3C-SiC, vacancy-B pair (V_{C}–B_{Si}), 3C polytype, charge +1, C3v symmetry by r²SCAN → interatomic distance d_B–C from the defect B, averaged over 3 adjacent C atoms 1.639 Å, total spin magnetic moment 0 Bohr magnetons